Calculated properties

* GaAlN2 [P4/mmm]: GGA-PBEsol K_0 248 GPa
* half-Heusler LiCdN [F-43m]: B3LYP calculated band gap E_g 0.6 eV